When ordered Ba0.5Sr0.5ZnSi0.75Ge0.25 [I4mm] is calculated with DFT (LDA), the computed band gap is 0.00 eV.